Simulation summary

Calculations on the etch step (*O)2SiF2 + CF4(g) → (*O)SiF3 + *OCF3 (CF4 breaking the Si-O back bond) on F-terminated α-quartz SiO2(0001) (9.7 F/nm²) (supercell cross-section 1.44 nm²) with r2SCAN+rVV10 (remark: this method missed its lab check on barriers) yield an activation barrier (from the adsorbed state) of 3.77 eV, a transition-state energy (relative to the separated reactants) of 3.55 eV, a reverse barrier of 2.20 eV and an overall barrier (largest rise from any state to a later one) of 3.77 eV. Calculations on the reaction Cl* + H* → HCl(g) (recombinative desorption) at the two atoms of one dimer (Si-Cl and Si-H) on otherwise clean Si(001)-2×1 under +3.0% in-plane strain (periodic surface cell, 2.51 nm²) with r2SCAN+rVV10 (remark: this method missed its lab check on barriers; a bare dimer is flat rather than buckled in some state; no saddle was found; on this stretched face a flat dimer may be lower) yield an activation barrier of 2.94 eV. With optB88-vdW//r2SCAN+rVV10, we obtain for the reaction Mo(NMe2)3* + H2 → MoH(NMe2)2* + HNMe2 on amorphous Si3N4 with 4.3 NH2 and 4.3 NH per nm², carrying the product of N-H* + Mo(NMe2)4 → N-Mo(NMe2)3* + HNMe2 (simulation cell cross-section 1.16 nm²) (remark: not checked against measurements; its edge-sharing tetrahedra may be unusually reactive; one patch of a glass that a learned potential made; the reference surface relaxed to a lower form; the slab has a lower form) an activation barrier (from the adsorbed state) of 1.06 eV, a transition-state energy (relative to the separated reactants) of 1.01 eV and a reaction energy (from the separated reactants to the separated products, with the surface annealed) of 1.01 eV. Calculations on the etch step (*Ge)(*GeH)(*Si)SiH + HF(g) + H2O(g) → (*Ge)(*GeH)(*Si)SiF + H2(g) + H2O(g) (HF replacing H, with H2O as the proton's relay) on Si0.5Ge0.5(100)(2×1) with one H per dimer atom (Si site, starting bonds (Å): H 1.49, Si 2.36, Ge 2.40, Ge 2.45, cell 1.22 nm²) with HSE06-D3(BJ)//r2SCAN+rVV10 (remark: r2SCAN+rVV10 missed its lab check on barriers; one random arrangement of the alloy) yield an activation barrier (from the adsorbed state) of 1.13 eV, a transition-state energy (relative to the separated reactants) of 0.45 eV, a reverse barrier (from the adsorbed products) of 1.68 eV and an overall barrier (largest rise from any state to a later one, desorption included) of 1.13 eV.